formula, symmetry, system, method, mean density of states in a window of roughly ±0.2 eV centred on EF [states/eV per atom]
CaAg2GaS4, I-42m, using the SrAg2GaS4 cell parameters, WC, 0.343